DFT results

We ran r2SCAN on ThGe(PO4)2 [Pc, No. 7] (non-spin-polarized) and found that its volume is 12.7 Å³ per atom.

When Na2Be3S4 [P-4m2, No. 115] is calculated with HSE06, the theoretical least direct gap is 3.66 eV.

We ran RPBE on Pt/Ru(0001) at −2% strain, 300 °C, 5 Pa and found that its lowest exchange energy with the second layer is 1.01 eV, its barrier of O + H is 0.70 eV and its barrier of OH + H is 0.29 eV.

When a 3.3-µm-thick 4H-AlN layer with a doping concentration of 7 × 10¹⁵ cm⁻³ is calculated with PBEsol, the energy above the binaries is 12.0 meV per atom.

When Si wafer with 1×10¹⁸ atoms/cm³ B in the bulk and 1×10²¹ atoms/cm³ P initially in the top 20 nm after a 1250 °C, 0.002 s drive-in is calculated with PBEsol, the sheet resistance is 210 Ω/sq and the active dopant at the surface is 42.6 10¹⁹ cm⁻³.

We ran r2SCAN on beta-gallium oxyhydroxide [Pmn2_1, No. 31] (remark: without LO-TO splitting) and found that its top optical phonon is 2801 cm⁻¹.

When BaAl4 [I4/mmm] (compare: mixture) is calculated with PBEsol against the same mixture, the energy in PBEsol above the mixture of its competing phases is -91 meV per atom.

We ran r2SCAN on ZnS2 (zinc disulfide) [P-42_1m, No. 113] and found that its electronic permittivity by r2SCAN is 5.09.